Computed values

LAK ΔSCF on r²SCAN geometries predicts that an O atom (of a hydroxyl; neighbours Ga at 1.84 Å (which has 4 O), Ga at 1.93 Å (5 O); H at 1.008 Å; 1.01 Å from the defect) at interstitial H (charge +1; as a hydroxyl; nearest metals Ga at 2.3 Å, Ga at 2.5 Å, Ga at 2.5 Å, Ga at 2.7 Å and Zn at 2.8 Å) in amorphous Ga-Zn-O with Ga:Zn = 2:1 (remark: a learned potential made the glass; includes a lasting rearrangement of the glass; without the cell's charged background, about 0.2 eV higher per unit of positive charge) has an O 1s core-level binding energy shift relative to the O average in the defect-free film of 1.39 eV. LAK ΔSCF on r²SCAN geometries gives an O atom (neighbours In at 2.01 Å (which has 5 O), In at 2.11 Å (5 O), In at 2.19 Å (5 O); 2.63 Å from the defect) at an O vacancy (charge +2; the missing O was bonded to 3 In and 1 Ga; nearest metals In at 2.3 Å, In at 2.4 Å, Ga at 2.4 Å, In at 2.5 Å and Ga at 3.7 Å) in amorphous In-Ga-Zn-O (In:Ga:Zn = 3:2:1) (remark: not checked against measurements; a learned potential made the glass; without the cell's charged background, about 0.2 eV higher per unit of positive charge) an O 1s core-level binding energy shift relative to the O average in the defect-free film of 0.28 eV. r²SCAN ΔSCF predicts that an O atom (neighbours Ga at 1.80 Å (which has 4 O), Zn at 1.89 Å (4 O), In at 2.19 Å (6 O); 3.69 Å from the defect) at interstitial H (charge -1; as H on metal; nearest metals Zn at 1.7 Å, In at 1.8 Å, Ga at 2.8 Å, Ga at 2.9 Å and Ga at 3.4 Å) in amorphous In-Ga-Zn-O (In:Ga:Zn = 1:4:1) (remark: not checked against measurements; a learned potential made the glass; usually not the lowest form at this charge; without the cell's charged background, about 0.2 eV higher per unit of positive charge) has an O 1s core-level binding energy shift relative to the O average in the defect-free film of -0.66 eV. HSE06 ΔSCF gives an O atom (bonded to 2 Si at 1.62 Å with an angle of 132°; 3.3 Å from the defect's centre; 2.5 Å into the amorphous SiO2 from the interface) at a Si dangling bond (backed by three Si, a centre of the Pb family) with added F (charge 0; 0.1 Å into the Si from the interface) in a stack of SiO2 film on the Si(110) substrate (remark: atoms' shifts narrowly missed their lab check; one small model of the interface) a XPS binding-energy shift of O 1s from the same atom's defect-free value of -0.08 eV. r²SCAN ΔSCF predicts that an O atom (of a hydroxyl; neighbours In at 2.12 Å (which has 5 O), In at 2.19 Å (6 O); H at 0.988 Å; 0.99 Å from the defect) at interstitial H (charge +1; as a hydroxyl; nearest metals In at 2.5 Å, In at 2.6 Å, In at 2.7 Å, In at 2.8 Å and In at 3.0 Å) in a-In2O3 (remark: a learned potential made the glass; without the cell's charged background, about 0.2 eV higher per unit of positive charge) has an O 1s core-level binding energy shift relative to the O average in the defect-free film of 1.37 eV. PBEsol ΔSCF on HSE06 geometries gives an O atom (bonded to 1 Si at 1.65 Å and 2 In at 2.15 to 2.18 Å; 3.9 Å from the defect's centre; 1.5 Å into the amorphous SiO2 from the interface) at an O vacancy with added H (charge +3; 1.8 Å into the amorphous InGaZnO4 from the interface) in a stack of a-SiO2/a-InGaZnO4 stack (remark: atoms' shifts narrowly missed their lab check; one small model of the interface; includes a wider rearrangement of the stack; atoms move off their sites; the passivant doesn't stay bonded at the defect; a lower structure may be missing; a final state kept from drawing electrons into an empty level; includes this model's interface dipole) a ΔBE(O 1s) vs. the interior mean of defect-free amorphous InGaZnO4 of 2.02 eV, a ΔE_init(O 1s) relative to the mean binding energy inside defect-free a-InGaZnO4 of 1.18 eV and a core-hole screening part of the oxygen 1s XPS peak shift from the mean position inside the defect-free amorphous InGaZnO4 layer of 0.84 eV. r²SCAN ΔSCF gives an O atom (neighbours Zn at 1.98 Å (which has 4 O), In at 2.16 Å (6 O), In at 2.19 Å (6 O), In at 2.30 Å (6 O)) in amorphous In-Zn-O with In:Zn = 2:1 (no defects, quench #6) (remark: not checked against measurements; a learned potential made the glass) an O 1s core-level binding energy shift relative to the O average in the defect-free film of -0.07 eV. r²SCAN ΔSCF predicts that Sr on Zr's site next to interstitial F in monoclinic ZrO2 in P21/c (charge -3, atom: O with 3 Zr at 1.99 to 2.82 Å, 1 O at 2.41 Å, 1 Sr at 2.43 Å and 1 F at 2.44 Å, 2.4 Å from the defect) (remark: such values missed their lab check) has a ΔE_B(O 1s) relative to the same site in the perfect lattice of -1.26 eV, an O 1s core-level binding energy shift relative to the average over O sites in the perfect crystal of -1.49 eV, an O 1s initial-state CLS vs. the equivalent site in defect-free bulk of -1.22 eV and a core-hole screening component of the oxygen 1s XPS chemical shift vs. the same crystallographic site in the defect-free crystal of -0.04 eV. r²SCAN ΔSCF predicts that an O atom (neighbours Ga at 1.84 Å (which has 4 O), Ga at 2.08 Å (5 O), Ga at 2.18 Å (5 O), In at 2.23 Å (6 O)) in amorphous In-Ga-O with In:Ga = 1:1 (no defects, quench #8) (remark: not checked against measurements; a learned potential made the glass) has an O 1s core-level binding energy shift relative to the O average in the defect-free film of -0.20 eV. LAK ΔSCF on r²SCAN geometries gives an O atom (of a hydroxyl; neighbours Ga at 1.92 Å (which has 5 O), Ga at 1.95 Å (4 O); H at 0.989 Å; 0.99 Å from the defect) at interstitial H (charge +1; as a hydroxyl; nearest metals Ga at 2.4 Å, Ga at 2.4 Å, Ga at 2.4 Å, Ga at 2.5 Å and Ga at 2.9 Å) in amorphous Ga-Zn-O with Ga:Zn = 5:1 (remark: a learned potential made the glass; without the cell's charged background, about 0.2 eV higher per unit of positive charge) an O 1s core-level binding energy shift relative to the O average in the defect-free film of 1.77 eV. LAK ΔSCF on r²SCAN geometries predicts that an O atom (of a hydroxyl; neighbours In at 2.19 Å (which has 5 O), In at 2.19 Å (6 O), In at 2.25 Å (5 O); H at 0.969 Å; 0.97 Å from the defect) at interstitial H (charge +1; as a hydroxyl; nearest metals In at 2.5 Å, In at 2.6 Å, In at 2.7 Å, Ga at 2.7 Å and Zn at 3.0 Å) in amorphous In-Ga-Zn-O (In:Ga:Zn = 5:1:6) (remark: a learned potential made the glass; without the cell's charged background, about 0.2 eV higher per unit of positive charge) has an O 1s core-level binding energy shift relative to the O average in the defect-free film of 2.26 eV. PBEsol ΔSCF on HSE06 geometries gives an O atom (bonded to 3 Si at 1.82 to 1.90 Å; 2.6 Å from the defect's centre; 0.4 Å into the 4H-SiC from the interface at the C face (000-1) of 4H-SiC) at a Si vacancy (charge +2; 1.4 Å into the 4H-SiC from the interface at the C face (000-1) of 4H-SiC) in a stack of SiO2/4H-SiC structure with polar interfaces (remark: atoms' shifts narrowly missed their lab check; one small model of the interface; atoms move off their sites; includes this model's interface dipole) a ΔBE(O 1s) vs. the interior mean of defect-free amorphous SiO2 of 1.81 eV, a ΔE_init(O 1s) relative to the mean binding energy inside defect-free a-SiO2 of 3.21 eV and a core-hole screening part of the oxygen 1s XPS peak shift from the mean position inside the defect-free amorphous SiO2 layer of -1.40 eV. HSE06 ΔSCF predicts that an added O atom (bonded to 1 H at 0.96 Å and 2 Al at 1.84 to 1.98 Å; 0.7 Å into the amorphous Al2O3 from the interface) at an As dangling bond (backed by one Al, one Ga and one In) with added OH (charge -2; 0.1 Å into the In0.5Ga0.5As from the interface) in a stack of Al2O3 on In0.5Ga0.5As(001) with As termination (remark: atoms' shifts narrowly missed their lab check; one small model of the interface; the alloy is an ordered stand-in; the passivant doesn't stay bonded at the defect; the defect has rebonded away from its first site) has a ΔBE(O 1s) vs. the interior mean of defect-free amorphous Al2O3 of -0.55 eV. HSE06 ΔSCF gives an O atom (bonded to 2 Hf at 1.95 to 1.97 Å with an angle of 112°; 4.5 Å from the defect's centre; 0.3 Å into the monoclinic HfO2 from the interface) at interstitial H (charge -1; 4.1 Å into the amorphous SiO2 from the interface) in a stack of monoclinic HfO2(001) on amorphous SiO2 (remark: atoms' shifts narrowly missed their lab check; one small model of the interface) an O 1s core-electron binding energy (CEBE) minus its mean inside the monoclinic HfO2 without the defect of -1.47 eV. HSE06 ΔSCF on HSE06+D3(BJ) geometries predicts that an O atom (bonded to 1 H at 0.97 Å and 2 Hf at 2.10 to 2.19 Å; bonded to the added H; 1.0 Å into the amorphous HfO2 from the interface) at Cl on S's site with added H (charge +2; 0.6 Å into the monolayer MoS2 from the interface) in a stack of amorphous HfO2/monolayer MoS2 stack (remark: atoms' shifts narrowly missed their lab check; one small model of the interface) has a XPS binding-energy shift of O 1s from the same atom's defect-free value of 2.75 eV. r²SCAN ΔSCF on r²SCAN+rVV10 geometries gives a surface O atom (bonded to 3 La, and to Si of the adsorbate; 0.4 Å above the adsorbate-free surface's top heavy atom) beside reacted SiMe3Cl (split into C3H9Si (on O) and Cl (on La)) on unfunctionalized (0001) face of hexagonal La2O3 (adsorbed at an areal density of 0.83/nm²) (remark: its lab check passed, but had no case like this; the substrate's O line converged slowly; other products may be lower; a little less sure, as it converged slowly) an E_B(O 1s) − E_B(substrate O 1s) of 2.09 eV and an O 1s final-state shift vs. the substrate line of 0.85 eV. PBEsol ΔSCF on r²SCAN+rVV10 geometries gives an O atom (bonded to C and Ti) of intact adsorbed Ti(OMe)4 on clean (0001)-oriented α-Al2O3 surface (adsorbed at an areal density of 0.73/nm²) (remark: not checked against measurements) a core-level O 1s binding-energy shift (relative to O bonded to C and Ti in gaseous Ti(OMe)4) of -0.44 eV. HSE06 ΔSCF predicts that an O atom (bonded to 2 Si at 1.63 to 1.64 Å with an angle of 136°; 5.8 Å from the defect's centre; 1.5 Å into the amorphous SiO2 from the SiO2/HfO2 interface nearest the channel's lower face) at interstitial H (charge +1; 0.2 Å into the amorphous SiO2 from the SiO2/HfO2 interface nearest the channel's lower face) in a stack of Si(110)/SiO2/HfO2 stack (remark: atoms' shifts narrowly missed their lab check; one small model of the interface) has a XPS binding-energy shift of O 1s from the same atom's defect-free value of 0.11 eV. r²SCAN ΔSCF predicts that an O atom (of a hydroxyl; neighbours Zn at 2.00 Å (which has 4 O), Zn at 2.01 Å (4 O), In at 2.24 Å (3 O); H at 1.006 Å; 1.01 Å from the defect) at interstitial H (charge -1; as a hydroxyl; nearest metals Zn at 2.3 Å, Zn at 2.4 Å, Zn at 2.4 Å, In at 2.7 Å and Zn at 2.8 Å) in amorphous In-Zn-O with In:Zn = 1:3 (remark: a learned potential made the glass; it may ionize in a larger cell; metals trap two of the electrons, and in HSE06 such forms are almost never as stable as charge +1; includes a lasting rearrangement of the glass; without the cell's charged background, about 0.2 eV higher per unit of positive charge) has an O 1s core-level binding energy shift relative to the O average in the defect-free film of 1.14 eV. HSE06 ΔSCF on r²SCAN geometries predicts that an O atom (neighbours Zn at 1.87 Å (which has 4 O), Zn at 2.05 Å (4 O), In at 2.12 Å (6 O), In at 2.13 Å (6 O); 3.88 Å from the defect) at an O vacancy holding one H (charge +1; as H on metal; the missing O was bonded to 5 Zn; nearest metals Zn at 1.9 Å, Zn at 2.0 Å, Zn at 2.1 Å, Zn at 2.4 Å and Zn at 2.5 Å) in amorphous In-Zn-O with In:Zn = 1:2 (remark: not checked against measurements; a learned potential made the glass; without the cell's charged background, about 0.2 eV higher per unit of positive charge) has an O 1s core-level binding energy shift relative to the O average in the defect-free film of 0.05 eV. HSE06 ΔSCF gives an O atom (bonded to 2 Al at 1.82 to 1.91 Å and 1 Ga at 1.95 Å; 3.6 Å from the defect's centre; 1.2 Å into the amorphous Al2O3 from the interface) at a Ga dangling bond (backed by two As and one O) with added Cl (charge 0; 0.2 Å into the GaAs from the interface) in a stack of Al2O3 on Ga-terminated GaAs(001) (remark: atoms' shifts narrowly missed their lab check; one small model of the interface) a XPS binding-energy shift of O 1s from the same atom's defect-free value of -0.25 eV. PBEsol ΔSCF on HSE06 geometries predicts that an O atom (bonded to 1 H at 0.97 Å, 1 Zn at 2.01 Å and 1 In at 2.10 Å; bonded to the added H; 6.7 Å into the amorphous InGaZnO4 from the interface) at interstitial H (charge +1; 6.8 Å into the amorphous InGaZnO4 from the interface) in a stack of a-HfO2/a-InGaZnO4 stack (remark: atoms' shifts narrowly missed their lab check; one small model of the interface) has a ΔBE(O 1s) vs. the interior mean of defect-free amorphous InGaZnO4 of 1.20 eV, a ΔE_init(O 1s) relative to the mean binding energy inside defect-free a-InGaZnO4 of 0.62 eV and a core-hole screening part of the oxygen 1s XPS peak shift from the mean position inside the defect-free amorphous InGaZnO4 layer of 0.58 eV. PBEsol ΔSCF on r²SCAN+rVV10 geometries predicts that an O atom (in CHO2; bonded to C; accepting 2 H bonds from O) of reacted HCOOH (split into CHO2 (on Hf) and H (on O)) on surface-hydroxylated m-HfO2(001) (7.6 OH_br/nm²) (adsorbed at an areal density of 0.95/nm²) (remark: not checked against measurements; other products may be lower) has an O 1s XPS chemical shift referenced to the O atom bonded to C in the free HCOOH molecule of -1.92 eV. r²SCAN ΔSCF on HSE06 geometries gives an O atom (bonded to 2 Si at 1.60 to 1.61 Å with an angle of 150°; 2.4 Å from the defect's centre; 6.4 Å into the amorphous SiO2 from the other interface) at an O vacancy (charge 0; 5.9 Å into the amorphous SiO2 from the interface) in a stack of a-Al2O3/a-SiO2 stack (remark: atoms' shifts narrowly missed their lab check; one small model of the interface) a XPS binding-energy shift of O 1s from the same atom's defect-free value of -0.27 eV. HSE06 ΔSCF on r²SCAN+rVV10 geometries gives an O atom (bonded to H and C) of intact adsorbed acetic acid on bare β-Si3N4(10-10) (coverage 0.76 per nm²) (remark: not checked against measurements; at best metastable, as a reacted form is lower; a bond of the surface opens) an O 1s core-level shift (CLS) from the O with H and C as bonded neighbors in an isolated AcOH molecule of -2.08 eV. HSE06 ΔSCF on r²SCAN geometries gives an O atom (of a hydroxyl; neighbours In at 2.20 Å (which has 6 O), In at 2.20 Å (5 O), In at 2.48 Å (4 O); H at 0.967 Å; 0.97 Å from the defect) at interstitial H (charge -1; as a hydroxyl; nearest metals In at 2.5 Å, In at 2.5 Å, Zn at 2.9 Å, In at 2.9 Å and Zn at 3.0 Å) in amorphous In-Ga-Zn-O (In:Ga:Zn = 2:1:3) (remark: a learned potential made the glass; metals trap two of the electrons, and in HSE06 such forms are almost never as stable as charge +1; includes a lasting rearrangement of the glass; without the cell's charged background, about 0.2 eV higher per unit of positive charge) an O 1s core-level binding energy shift relative to the O average in the defect-free film of 1.43 eV. PBEsol ΔSCF on r²SCAN+rVV10 geometries gives an O atom (in C2HCoO2; bonded to C; one of 2 alike) of the adsorbed product of the step Si-H* + CoCp(CO)2 → Si-Co(CO)2* + CpH on Si(100)-(2×1), with one H on each dimer atom (coverage 0.85 per nm²) (remark: not checked against measurements; the product may have lower forms) a core-level O 1s binding-energy shift (relative to O bonded to C in gaseous CoCp(CO)2) of -1.85 eV. PBEsol ΔSCF on r²SCAN+rVV10 geometries gives an O atom (bonded to 2 Si of the surface) of adsorbed atomic O on Si0.5Ge0.5(100)(2×1) surface with one chlorine atom bonded to each end of every dimer (adsorbed at an areal density of 0.82/nm²) (remark: not checked against measurements; one random arrangement of the alloy; a bond of the surface opens) an E_B(O 1s) − E_B(O 1s of O bonded to 2 H in gas-phase H2O) of -2.78 eV. r²SCAN ΔSCF on r²SCAN+rVV10 geometries gives an O atom (in C11H20O2; bonded to H and C; donating an H bond to O) of reacted 2,2,6,6-tetramethyl-3,5-heptanedione (enol) (turned into C12H23O2 (with CH3 from the slab, on Si)) on amorphous SiO2 (OSiMe3: 2.1 nm⁻², OH: 2.1 nm⁻²) (adsorbed at an areal density of 0.69/nm²) (remark: not checked against measurements; one small patch, and a learned potential made the glass; the surface is metastable, as it has a lower form; other products may be lower) a core-level O 1s binding-energy shift (relative to O bonded to H and C in gaseous Hthd) of -0.90 eV, an initial-state part of the O 1s shift (relative to O bonded to H and C in gaseous Hthd) of -0.51 eV and a final-state (screening) part of the O 1s shift (relative to O bonded to H and C in gaseous Hthd) of -0.39 eV. HSE06 ΔSCF on r²SCAN geometries predicts that an O atom (neighbours In at 2.14 Å (which has 6 O), In at 2.15 Å (7 O), In at 2.19 Å (6 O), In at 2.26 Å (5 O)) in amorphous In-Zn-O with In:Zn = 5:1 (no defects, quench #6) (remark: not checked against measurements; a learned potential made the glass) has an O 1s core-level binding energy shift relative to the O average in the defect-free film of -0.01 eV. r²SCAN ΔSCF gives an O atom (bonded to 1 Ti at 1.87 Å and 2 Hf at 2.07 to 2.27 Å; 2.0 Å from the defect's centre; 2.1 Å into the monoclinic HfO2(010) from the electrode's outer plane) at a Ti vacancy (in the electrode's outer plane) in a stack of monoclinic HfO2(010) between TiN(001) electrodes with 3.7 more O per nm² (remark: atoms' shifts narrowly missed their lab check; one small model of the interface; includes a wider rearrangement of the stack; atoms move off their sites; the shift's zero is unsure by a few tenths of an eV) a ΔBE(O 1s) vs. the defect-free m-HfO2(010) mean at 3–5.5 Å from the metal of 0.01 eV. LAK ΔSCF on r²SCAN geometries predicts that an O atom (neighbours Zn at 1.90 Å (which has 4 O), Zn at 1.93 Å (4 O), Zn at 1.97 Å (3 O), In at 2.22 Å (6 O); 3.11 Å from the defect) at interstitial H (charge -1; as H on metal; nearest metals Zn at 1.6 Å, In at 1.9 Å, Zn at 2.2 Å, Zn at 3.1 Å and In at 3.2 Å) in amorphous In-Zn oxide (In:Zn = 1:5) (remark: not checked against measurements; a learned potential made the glass; usually not the lowest form at this charge; includes a lasting rearrangement of the glass; without the cell's charged background, about 0.2 eV higher per unit of positive charge) has an O 1s core-level binding energy shift relative to the O average in the defect-free film of 0.24 eV.